formula, symmetry, case, method, remark, result
amorphous In-Ga oxide (In:Ga = 1:5), -, "In atom (neighbours O at 2.14, 2.17, 2.24, 2.25 and 2.40 Å; H at 1.72 Å; nearest metal Ga at 3.11 Å; 1.72 Å from the defect) at interstitial H (charge -1; as H on metal; nearest metals In at 1.7 Å, Ga at 2.3 Å, Ga at 2.7 Å, Ga at 2.9 Å and Ga at 3.0 Å)", r2SCAN meta-GGA, "not checked against measurements; a learned potential made the glass; usually not the lowest form at this charge; includes a lasting rearrangement of the glass; without the cell's charged background, about 0.2 eV higher per unit of positive charge; with the core hole its sign may differ", In 1s BE shift (initial state only) vs. mean In BE of the defect-free film -0.40 eV; defect-induced initial-state shift in the In 1s binding energy of the same atom -0.21 eV
α-AlF3(01-12) with one added AlF3 unit, -, "ligand transfer F* + Hhfac → hfac* + HF, which hands hfac to the added Al atom (originally bonded to 5 F), 1.92 nm² cell", ωB97M-V//r²SCAN+rVV10, not checked against measurements; the product has a lower form, reaction energy from the separated reactants to the separated products 0.51 eV; E_des of the gaseous product 0.33 eV
"CH3CH(CH2)CH3 ligand loss from adsorbed Al(CH3CH(CH2)CH3)3, Al(CH3CH(CH2)CH3)3* → Al(CH3CH(CH2)CH3)2* + CH3CH(CH2)CH3*, on the Al-terminated Ni2Al3(10-11) surface", -, -, harmonic transition-state theory on RPBE//rev-vdW-DF2, -, "log₁₀(k_−1/s⁻¹), reverse step, per site with θ = 1 for each reacting adsorbate, T = 300 °C 2.8; log10 γ at 300 °C, γ = reaction probability per gas-surface collision -9.0"
amorphous Ga-Zn oxide (Ga:Zn = 2:1), -, "Zn atom (bonded to 4 O; 3.87 Å from the defect) at interstitial H (charge -1; as a hydroxyl; nearest metals Ga at 2.4 Å, Zn at 2.7 Å, Ga at 2.8 Å, Ga at 3.0 Å and Ga at 3.0 Å)", HSE06 on r²SCAN geometries, such values missed their lab check; a learned potential made the glass; metals trap two of the electrons, C_Q (e²qQ/h) of ⁶⁷Zn 21.9 MHz
solid Ti(C8H14NO2)2(NEt2)2 (C8H14NO2 has SMILES COCCN=C(C)C=C(C)[O-]), -, "molecular crystal, P21/c symmetry, primitive-cell Z = 4, hypothetical structure with the Zr analogue as template", rev-vdW-DF2, -, volumetric mass density 1.229 g cm⁻³; lattice repeat distance along the unique axis 11.123 angstrom
"HfO2 (monoclinic, (001) orientation) on SiO2 (amorphous)", -, O atom (bonded to 4 Hf at 2.08 to 2.22 Å; 2.6 Å from the defect's centre; 2.4 Å into the monoclinic HfO2 from the interface) at an O vacancy (charge -2; 3.4 Å into the monoclinic HfO2 from the interface) in a stack, PBEsol ΔSCF on HSE06 geometries, atoms' shifts narrowly missed their lab check; one small model of the interface, "O 1s core-electron binding energy (CEBE) minus its mean inside the monoclinic HfO2 without the defect 0.01 eV; O 1s binding energy shift due to initial-state effects, taking as reference the mean line inside the defect-free monoclinic HfO2 layer 0.00 eV; final-state (screening) contribution to the O 1s binding-energy shift with respect to the mean peak position inside the monoclinic HfO2 without the defect 0.01 eV"
CH3CH2OH* → CH2CH2OH* + H* step on the (0001) facet of Ru precovered with 0.6 p-cymene per nm², -, "1.59 nm² cell, cymene: p-cymene", rev-vdW-DF2, -, "carbon-hydrogen distance in the activated complex (bond being broken) 1.51 angstrom; absolute value of the transition-state imaginary frequency, frozen slab 956 cm⁻¹; net Bader charge of the adsorbate at the transition state -0.16 e; zero-point vibrational energy correction to the forward reaction barrier -0.15 eV"
the reaction SiCl4* → SiCl3* + Cl* on Si-terminated NbSi2(10-12) precovered with 9.1 Cl per nm², -, 1.53 nm² cell, rev-vdW-DF2, "the layer has a lower arrangement that the search missed; the barrier may be too high, as the path starts above the reactants' lowest state; the surface itself rearranges; counts from the reactant's rearranged layer; the top may be too high, as its layer is in a higher form than the reactant's; the search may have missed a lower arrangement of the layer; may include a further rebuilding of the surface; the barrier may be too low, as DFT didn't follow the whole path", "chlorine-silicon distance in the activated complex (bond being broken) 3.01 angstrom; absolute value of the transition-state imaginary frequency, frozen slab 22 cm⁻¹; net Bader charge of the adsorbate at the transition state -0.64 e; zero-point vibrational energy correction to the forward reaction barrier -0.04 eV"
α-Al2O3(0001) hydroxylated to 15.3 bridging OH/nm², -, "reaction O-H* + (O)2SiH(NMe2)* → (O)3SiH* + HNMe2 (later ligand exchange; following O-H* + SiH(NMe2)3 → O-SiH(NMe2)2* + HNMe2 and then O-H* + O-SiH(NMe2)2* → (O)2SiH(NMe2)* + HNMe2; the grafted Si is bonded to two O of the surface), lateral cell size 1.37 nm²", r²SCAN+rVV10, charges from the smooth valence density, AIM charge of the reacting O atom in the transition structure -1.58 e; AIM charge of the reacting H atom in the transition structure 0.57 e; AIM charge of the reacting Si atom in the transition structure 3.05 e; AIM charge of the reacting N atom in the transition structure -1.43 e
BAs, F-43m, "interstitial Li at the B core of the 30° Shockley partial, Burgers vector 1/6⟨112⟩, line along ⟨110⟩, glide plane (111), core structure: glide set, with its core atoms paired along the line, one defect per 13.5 Å of line", r2SCAN meta-GGA, -, "shortest interatomic distance from Li in the bulk crystal (charge state +1) 2.12 angstrom; Lowdin charge of Li, bulk defect in charge state +1 0.77 e"
an N vacancy with added 2 H near the interface of Si3N4 on Si(001), -, 2.1 Å into the amorphous Si3N4 from interface 1, HISS, one site in one model; the defect moves or rebonds away from this site; not checked against measurements, "binding energy of 2 H relative to free atoms (positive = bound), in charge state +1 before and after 4.30 eV; binding energy relative to 2 free H atoms (positive if bound), Fermi level at the VBM of Si 5.26 eV"
quartz-type GeO2, -, "chromium interstitial defect, at the lowest point of the migration energy curve", DFT (PBEsol), a rival form or path lies close; the supercell may bias an open shell's anisotropy; not checked against measurements, "P_min (q = +3, E_F at VBM), lowest principal value of the elastic dipole tensor P_ij (P > 0 for expansion) -2.3 eV; intermediate principal double-force moment of the defect (elastic dipole, positive = expansive), charge +3, Fermi level at the top of the valence band -0.3 eV; largest principal value of the elastic dipole tensor in charge state +3 with the Fermi level at the VBM (positive for lattice expansion) 2.0 eV"